DFT results

When a tungsten dopant on a gallium site in GaAs (charge 0, spin 1/2, about D2d symmetry, nucleus: As with 1 W at 2.45 Å and 3 Ga at 2.47 Å, 2.45 Å from the atom with the most spin, mean of 4 alike) is calculated with PBEsol on HSE06 geometries (remark: the ground state is unsure), the quadrupole coupling constant e²qQ/h of ⁷⁵As is -69.2 MHz and the spin density integrated over the atom's Voronoi cell is 0.012 electrons.